Crystal  Space group  Functional  Result
monoclinic K2Pt(NO2)3Cl3  P21/m, no. 11  r²SCAN  per-atom electron population of the occupied K(3p) states 6.0; centroid of the occupied K 3p PDOS (E_VBM = 0) -10.96 eV; per-atom electron population of the occupied Pt(5d) states 8.1; centroid of the occupied Pt 5d PDOS (E_VBM = 0) -2.80 eV; per-atom electron population of the occupied N(2p) states 2.5; centroid of the occupied N 2p PDOS (E_VBM = 0) -7.33 eV
monoclinic Tl3Cr2UTe6  C2/m, no. 12  r²SCAN+rVV10  average Tl Bader charge 0.45 e; average Cr Bader charge 1.01 e; average U Bader charge 1.71 e; average Te Bader charge -0.85 e
triclinic AsBr5Cl6  P-1, no. 2  r²SCAN+rVV10  hole effective mass mh* at 7° from [100] 4.3 m₀; mh* at 21° from [1−1−1] 10 m₀; mh* at 22° from [11−1] 17 m₀
tetragonal BaPd2SnP  P4/nmm, no. 129  r²SCAN  closest Pd–P contact distance 2.48 angstrom; closest Pd–Sn contact distance 2.78 angstrom; closest Ba–Pd contact distance 3.32 angstrom
orthorhombic CsAc2AgS4  Cmcm, no. 63  r²SCAN+rVV10  calculated direct gap Eg^dir 2.03 eV; calculated SOC-corrected band gap 2.02 eV
triclinic C4H14N16O2  P-1, no. 2  r²SCAN+rVV10  zz component of the O electric-field-gradient tensor in its principal axis system 25.3 ×10²¹ V/m²; ηQ(O) 0.29; O quadrupolar coupling magnitude 15.6 MHz; highest NQR transition frequency for O 4.62 MHz
orthorhombic La3ScGe2  Immm, no. 71  r²SCAN  volume-normalized absorption cross section of a small nanosphere in water (400–700 nm) 17 μm²/μm³; volume-normalized absorption cross section of a small nanosphere in water (700–1350 nm) 5.6 μm²/μm³
orthorhombic Cu5Sn  Cmmm, no. 65  r²SCAN  density of states at the Fermi level with spin-orbit coupling 0.27 per eV per atom
PdAu2Bi  Pmmn  r²SCAN  unscreened plasma energy of the conduction electrons 4.71 eV; minimum unscreened ħω_p over polarizations 4.04 eV; lowest plasmon energy 10.78 eV; quasi-static Q_LSPR (−ε1/ε2) at 633 nm 0.43; αs (opaque sample) 34 %; visible light transmittance of a 10 nm film 21 %
orthorhombic Ba3TeO4Br2  Amm2, no. 38  r²SCAN+rVV10  average Ba Bader charge 1.56 e; average Te Bader charge 2.24 e; average Br Bader charge -0.81 e; average O Bader charge -1.33 e
Rb3Y2ThS6  C2/m  r²SCAN+rVV10  average Rb Bader charge 0.78 e; average Y Bader charge 1.96 e; average Th Bader charge 2.27 e; average S Bader charge -1.42 e
tetragonal ordered Hf3In0.8Al0.2  P4/mmm, no. 123  r²SCAN  E_f -0.2 eV atom⁻¹
tetragonal BiCoSbO6  P42nm, no. 102  r²SCAN+U  compression modulus 172 GPa
orthorhombic Ta3Ru  Cmcm, no. 63  r²SCAN  zz component of the Ru electric-field-gradient tensor in its principal axis system -4.51 ×10²¹ V/m²; ηQ(Ru) 0.08; Ru quadrupolar coupling magnitude 50.1 MHz; highest NQR transition frequency for Ru 15.0 MHz
cubic V3AuC  Pm-3m, no. 221  r²SCAN  unscreened plasma energy of the conduction electrons 1.67 eV; lowest plasmon energy 11.18 eV; αs (opaque sample) 44 %; visible light transmittance of a 10 nm film 19 %; mean imaginary part of the interband dielectric function from 800 to 2500 nm 39
monoclinic CaNiGe  C2/m, no. 12  r²SCAN  volume 20 Å3/atom